{"compound": "monoclinic Ga2O3", "system": "bismuth replacing gallium, octahedral Ga position, charge q = 0, defect density 1e20 cm⁻³, BTE-RTA at 300 K", "method": "PBEsol (partly with r2SCAN force constants) + T-matrix and Boltzmann transport", "remark": "the same calculation in r2SCAN missed its lab check", "phonon frequency (below which 50% of the heat is carried) [THz]": 2.4, "phonon mean free path (below which 50% of the heat is carried) [nm]": 26}
{"compound": "a-In–Ga–Zn–O with cation ratio In:Ga:Zn = 3:2:1", "system": "Ga atom (bonded to 4 O; 3.36 Å from the defect) at an O vacancy holding one H (charge -1; as H on metal; the missing O was bonded to 2 In and 1 Ga; nearest metals Ga at 1.7 Å, In at 1.8 Å, In at 2.2 Å, Ga at 3.1 Å and Ga at 3.4 Å)", "method": "LAK on r2SCAN geometries", "remark": "such values missed their lab check; a learned potential made the glass; it may ionize in a larger cell; metals trap two of the electrons, and in HSE06 such forms are almost never as stable as charge +1", "quadrupole coupling C_Q of ⁷¹Ga [MHz]": 20.4}
{"compound": "Cl at the Σ3(111)[1-10] symmetric tilt CTB of fcc Rh", "system": "sitting substitutionally on Rh positions, solute excess counted as 5.33 solute atoms per nm²", "method": "DFT (r2SCAN)", "shortest Cl-Rh distance [Å]": 2.27, "Bader charge of the Cl solute [e]": -0.38, "expansion normal to the boundary, relative to the clean one [Å]": 0.16}
{"compound": "bare Al(111) surface", "system": "band of the bend of CH bonded to two C and Ru (mixed with the bend of CH bonded to two C; the 3rd highest in wavenumber of 6 such; 3 modes per cell) at the reacting site after the step RuCp2 → Ru(C5H5)* + C5H5*, 1.1 nm² supercell", "method": "r2SCAN+rVV10", "remark": "such values missed their lab check in r2SCAN+rVV10; the product may have lower forms", "harmonic wavenumber of the band's lowest mode [cm-1]": 1062, "harmonic wavenumber of the band's highest mode [cm-1]": 1067}
{"compound": "otherwise uncovered (110) surface of InP", "system": "reaction Ga(CH3)2* → GaCH3* + CH3* (decomposition of an adsorbed fragment; the group's CH3 moves to a surface In atom that is bonded to its site, and its Ga atom bonds to a surface P atom that is two bonds from its site) at two bonded surface atoms (In-CH3 and P-Ga(CH3)2), surface cell area 1.47 nm²", "method": "r2SCAN+rVV10", "remark": "not checked against measurements", "reaction energy [eV]": 0.34, "reaction energy (to the product, at the best site found) [eV]": 0.25}
{"compound": "Mg at the Σ9 (114)[1-10] symmetric tilt grain boundary in bcc W", "system": "1.17 solute atoms per nm²", "method": "DFT (PBEsol)", "remark": "the same calculation in r2SCAN missed its lab check", "segregation energy from its most stable site in bulk W (negative if bound) (most stable site) [eV]": -1.28}
{"compound": "rutile (TiO2)", "system": "technetium replacing titanium, spin magnetic moments of 0 and 1 μB in charge states +3 and +2, respectively", "method": "DD-r2SCAN", "remark": "depends on the cell's size", "transition level above valence band (+3/+2) [eV]": 1.07, "transition level below conduction band (+3/+2) [eV]": 2.40}
{"compound": "hydroxylated m-HfO2(001) with 7.6 bridging OH per nm²", "system": "reaction O-H* + (O)2GaMe* → (O)3Ga* + CH4 (later ligand exchange; following O-H* + GaMe3 → O-GaMe2* + CH4 and then O-H* + O-GaMe2* → (O)2GaMe* + CH4; the grafted Ga is bonded to three O of the surface), 1.06 nm² surface cell", "method": "r2SCAN+rVV10", "zero-point correction to the activation barrier [eV]": -0.14}
{"compound": "SiI2N(CH3)2* → N(CH3)2* + SiI2* on the Si-terminated ZrSi2(021) surface (c < a < b)", "method": "harmonic transition-state theory on RPBE//rev-vdW-DF2", "remark": "the barrier may be too low, as DFT didn't follow the whole path", "log10 of the forward rate constant in s⁻¹ (200 °C)": 9.6, "log10 of the forward rate constant in s⁻¹ (300 °C)": 10.2, "log10 of the forward rate constant in s⁻¹ (400 °C)": 10.6, "log10 of the backward rate constant in s⁻¹ (300 °C, per site at unit coverages)": 3.4}
{"compound": "zincite (ZnO)", "system": "complex of sulfur replacing oxygen and silver replacing zinc, charge 0, spin 1/2, about C3v symmetry, nucleus: Ag with 3 O at 2.19 to 2.21 Å and 1 S at 2.32 Å, part of the defect and with the most spin", "method": "DD-PBE0 on HSE06 geometries", "remark": "transition-metal guests' couplings missed their lab check; the orbital term is left out, and may be large", "isotropic ¹⁰⁷Ag hyperfine coupling a [MHz]": 86.6, "axial ¹⁰⁷Ag hyperfine coupling b (A∥ = a + 2b) [MHz]": -28.9}
{"compound": "α-cristobalite SiO2(101) with 4.9 single silanols per nm²", "system": "band of the O-H stretch of weakly hydrogen-bonded OH bonded to Si (one mode per cell) at the reacting site after the step Hf-O-H* + SiMe3(NMe2) → Hf-O-SiMe3* + HNMe2 (earlier: HfCl4 binds at O-H and loses Cl as HCl, then H2O replaces the grafted group's Cl with OH, releasing HCl (three times)), 1.6 nm² cell", "method": "DFT (PBEsol)", "remark": "not checked against measurements; another conformer than in r2SCAN+rVV10; a dipole slope is far from the other methods'; the product may have lower forms", "infrared intensity (per cell, field normal to the surface) [km/mol]": 13}
{"compound": "F_O in amorphous In-Ga oxide (In:Ga = 3:1)", "system": "O site originally coordinated by four In atoms at 2.15, 2.16, 2.17 and 2.21 Å", "method": "hybrid DFT (HSE06)", "remark": "a learned potential made the glass; not checked against measurements; one site in one model", "Fermi level, counted upwards from the conduction band minimum, at which the ion takes two electrons and parts into a neutral O vacancy and a distant ion (charge +1) [eV]": 0.95}
{"compound": "cubic In2O3", "system": "complex of an oxygen self-interstitial and hafnium replacing indium, charge 0, spin 1/2, on the In site with 6 O at a mean 2.19 Å, about C1 symmetry, nucleus: O with 1 Hf at 2.07 Å, 1 O at 2.09 Å and 2 In at 2.09 to 2.19 Å, 2.09 Å from the atom with the most spin", "method": "PBEsol on HSE06 geometries", "remark": "this charge is never the stable one", "isotropic ¹⁷O hyperfine coupling a [MHz]": -53.9, "axial ¹⁷O hyperfine coupling b (A∥ = a + 2b) [MHz]": -61.9, "quadrupole coupling eQVzz/h of ¹⁷O [MHz]": -3.66, "net spin on the atom (in its Voronoi cell) [electrons]": 0.391}
{"compound": "layered hexagonal (held flat) GaN with Be on 16.7% of the cation sites and Ge on 16.7% of the cation sites", "system": "stress-free, one quasi-random Ga32Be8Ge8N48 cell", "method": "HSE06 on r2SCAN+rVV10 geometries", "remark": "not checked against measurements", "energy relative to the wurtzite phase [meV per formula unit]": 466.7}
{"compound": "a-In–Ga–Zn–O with cation ratio In:Ga:Zn = 4:1:1", "system": "O atom (bonded to 3 In and 1 Ga at 1.95 to 2.20 Å), quenched sample no. 5, free of defects", "method": "DFT (r2SCAN)", "remark": "such values missed their lab check; a learned potential made the glass", "quadrupole coupling C_Q of ¹⁷O [MHz]": 2.87, "field-gradient asymmetry η": 0.59}
{"compound": "clean Si(111) 2×2 surface with Si adatoms", "system": "reaction Si4H10(g) → Si2H5* + Si2H5* (dissociative adsorption; Si2H5 goes to the Si rest atom and Si2H5 to the Si adatom) at an adatom and the nearest rest atom (bare Si and bare Si), surface cell area 1.54 nm²", "method": "RPBE//r2SCAN+rVV10", "remark": "r2SCAN+rVV10 missed its lab check on barriers", "activation barrier (from the adsorbed state) [eV]": 0.44, "transition-state energy (relative to the separated reactants) [eV]": 0.77, "reverse barrier [eV]": 2.14, "overall barrier (largest rise from any state to a later one) [eV]": 0.77}
{"compound": "SiH3CH2CHCH2* → CH2CHCH2* + SiH3* on the Ni/Si-terminated NiSi(010) surface (b < a < c)", "method": "harmonic transition-state theory on r2SCAN+rVV10//rev-vdW-DF2", "remark": "the same calculation in rev-vdW-DF2 missed its lab check on barriers; a pose with a barely broken bond is lower; a much lower path may exist", "log10 of the backward rate constant in s⁻¹ (300 °C, per site at unit coverages)": 1.1}
{"compound": "V_Si near the nitrided SiO2/4H-SiC interface on the polar faces", "system": "3.8 Å into the 4H-SiC from interface 2, the C face, (000-1), of 4H-SiC against nitrided SiO2, at a site bonded to 4 C", "method": "HISS", "remark": "one site in one model; a metastable level in HSE06; the defect moves or rebonds away from this site; its rebonding leaves an atom further out short of a bond; the same calculation in HSE06 missed its lab check", "transition level above valence band of 4H-SiC (+1/0) [eV]": 2.56}
{"compound": "surface-bound NO on aluminum-terminated NiAl(100)", "method": "detailed balance with unit sticking on RPBE//rev-vdW-DF2", "remark": "the same calculation in rev-vdW-DF2 missed its lab check on binding energies", "log10 of the desorption rate constant in s⁻¹ (200 °C)": -16.4, "log10 of the desorption rate constant in s⁻¹ (300 °C)": -10.5, "log10 of the desorption rate constant in s⁻¹ (400 °C)": -6.5}
{"compound": "glassy TiSi2O6", "system": "one NH3 molecule, at one cell's bottleneck, in a ring of 5 Ti, 7 Si and 12 O atoms, centred 1.95 Å from the nearest atom of the undisturbed glass, closest contact H to O 2.20 Å", "method": "PBE0-D3(BJ) on r2SCAN+rVV10 geometries", "remark": "not checked against measurements; a learned potential made the glass; a lower path may be missing", "barrier to permeation (highest point of the easiest path through the glass, relative to the free gas) [eV]": 0.15, "barrier to diffusion (highest point of the easiest path through the glass, relative to the lowest site) [eV]": 1.24}
{"compound": "InGaZnO4", "space_group": "P2/m", "system": "osmium replacing gallium, Ga and Zn ordered in rows, charge 0, spin 3/2, about Cs symmetry, nucleus: Ga with 5 O at 1.84 to 2.24 Å, 3.44 Å from the atom with the most spin, mean of 2 alike", "method": "DD-PBE0 on HSE06 geometries", "remark": "the isotropic part lacks core polarization", "isotropic ⁶⁹Ga hyperfine coupling a [MHz]": 51.7, "axial ⁶⁹Ga hyperfine coupling b (A∥ = a + 2b) [MHz]": 2.25}
{"compound": "near-interface oxygen vacancy at Al2O3/4H-SiC(0001)", "system": "3.4 Å into the amorphous Al2O3 from interface 1, the Si face, (0001), of 4H-SiC against Al2O3, total charge +1, reaction: H in the O vacancy → the vacancy + H on a nearby anion", "method": "HISS + transition-state theory with a kT/h prefactor", "remark": "one path at one site in one model; may include a change elsewhere in the stack; more than one step, with one saddle converged; the products have a lower arrangement; not checked against measurements", "log10 of the zero-point-corrected reverse rate per second (at 125 °C)": -3.5, "log10 of the zero-point-corrected reverse rate per second (at 400 °C)": 3.5}
{"compound": "a-In–Ga–Zn–O with cation ratio In:Ga:Zn = 10:1:1", "system": "O atom (neighbours In at 2.16 Å (which has 6 O), In at 2.16 Å (6 O), In at 2.18 Å (6 O), In at 2.19 Å (5 O); 3.65 Å from the defect) at an O vacancy (charge +2; the missing O was bonded to 2 In and 1 Ga; nearest metals Ga at 2.1 Å, In at 2.4 Å, In at 2.4 Å, Zn at 2.9 Å and In at 3.5 Å)", "method": "r2SCAN ΔSCF", "remark": "not checked against measurements; a learned potential made the glass; without the cell's charged background, about 0.2 eV higher per unit of positive charge", "core-level O 1s binding-energy shift (relative to its element's mean in the defect-free film) [eV]": -0.21}
{"compound": "Ru2Al3", "space_group": "I4/mmm", "system": "vacancy-mediated migration of rhodium, Rh substituting for Al together with an Al vacancy as the initial state, whose lowest-energy solute-vacancy complex places Rh on an Ru site", "method": "optB86b-vdW on r2SCAN geometries", "remark": "not checked against measurements; the host rearranges differently round the pair and the lone vacancy", "solute-vacancy binding energy (positive if they attract) [eV]": 0.69}